Calculated properties

EAM (force field) gives AgMo3 [Pm-3m] a bulk modulus B of 154 GPa.
PBE predicts that AlTiN₂ [P4̄m2] has a ΔHf of -1.20 eV/atom.
PET-MAD-S 1.6 (machine-learned potential) gives HfZrN2 [P-3m1] (P-3m1 order with 12% unlike pairs) an energy relative to the P3m1 ordering of 7.905 meV atom⁻¹.
PBE+U predicts that Gd2SnS5 [Pbam] has a ΔHf of -1.72 eV/atom.
SevenNet-l3i5 (machine-learned potential) gives In₂Cu₃ScO₆ [C2/m] a mean atomic volume of 13.8 Å³ per atom.
r2SCAN+D3(BJ) predicts that monoclinic tantalum ditelluride [C2/m] has a smallest first-neighbour distance of tantalum of 2.664 Å and a longest Ta bond length in the first coordination shell of 2.909 Å.
PBE+D3(BJ) predicts that alpha-tin [Fd3̄m] (+0.8% uniaxial strain along [001]) has a density of states within about 0.2 eV of the Fermi energy of 0.065 states/eV per atom, a strain energy of 0.288 meV atom⁻¹ and a uniaxial stress (tension positive) of 0.309 GPa.
As measured, unstrained BaO (rocksalt, Fm-3m) has a band gap of 4.0 eV. PBE+SOC predicts that NiAs-type barium monoxide [P6₃/mmc] (-1% biaxial strain in the (0001) plane) has a computed band gap Eg of 2.40 eV.
SevenNet-l3i5 (machine-learned potential) predicts that NbTaCrC₃ [I4mm] has an elastic constant C44 of 100.6 GPa, a Voigt-Reuss-Hill Poisson ratio ν_VRH of 0.288, a longitudinal sound speed in the polycrystalline material of 7.366 km/s, a vt (polycrystal) of 4.018 km/s and a ΘD (elastic) of 605.5 K.
SevenNet-0 (machine-learned potential) predicts that ordered Rb₀.₄K₀.₆Cl [C2/m] (+2.4% biaxial strain in the (010) plane, other dimensions held) has a strain energy of 3.886 meV atom⁻¹ and a mean in-plane stress (negative in compression) of 0.800 GPa.
PBE predicts that Ta₃Ge₂Si₄ [C2] has a smallest first-neighbour distance of tantalum of 2.624 Å and a longest Ta bond length in the first coordination shell of 3.304 Å.
PBEsol gives VTaSi2 [Cmmm] (on the lattice of HfTaSi2) (remark: doubtful) a density of states within about 0.2 eV of the Fermi energy of 0.734 states/eV per atom.
PBEsol predicts that tin(II) telluride (SnTe) [R3̄m] (on the lattice of GeTe) (remark: doubtful) has a density of states within about 0.2 eV of the Fermi energy of 0.116 states/eV per atom.
PET-OMAD-S+D3(BJ) (machine-learned potential) gives ordered In₀.₅Ga₀.₅Te [R3m] a mean atomic volume of 30.2 Å³ per atom.
LAK predicts that In4AlN2As3 [C2] (remark: doubtful) has a direction-averaged hole mass mh (harmonic mean) of 0.103 m_e.
PBEsol gives RhLi [P6̄m2] (-2% biaxial strain in the (0001) plane) (remark: without LO-TO splitting) a top zone-centre optical mode of 441 cm-1.
PBEsol gives CuInOTe [Pmm2] (at 2 GPa) a longest Te bond length in the first coordination shell of 2.778 Å and a volumetric change of -2.720 %.
r2SCAN predicts that ordered Mg₀.₄Zn₀.₆O [Cm] (-2.4% biaxial strain in the (001) plane) has a longest O bond length in the first coordination shell of 1.976 Å and a strain component in the direction normal to (001) of 3.048 %.
PBE gives SnSiGe2 [R3m] (-1.6% uniaxial strain along [0001]) a computed band gap Eg of 0.00 eV.
AM05 gives Al₅CuAg₄ [P6̄m2] (at 3 GPa) a density of states within about 0.2 eV of the Fermi energy of 0.245 states/eV per atom.
r2SCAN predicts that Co₂CS [Pmn2₁] (-1.5% biaxial strain in the (010) plane) has a density of states within about 0.2 eV of the Fermi energy of 0.688 states/eV per atom.
PET-OMAD-S (machine-learned potential) predicts that Al₂GaScN₄ [Pm] (+3.6% shear strain between [001] and [010]) has a strain energy of 3.290 meV atom⁻¹ and a shear stress component of 2.518 GPa.
PBE predicts that ZrNbC2 [R-3m] has a density of states at the Fermi energy of 0.333 states/eV per atom and an average band velocity magnitude at EF of 6.705 10⁵ m/s.
r2SCAN predicts that Cu₃InO₂ [R3̄m] (at 10 GPa) has a mean atomic volume of 13.8 Å³ per atom.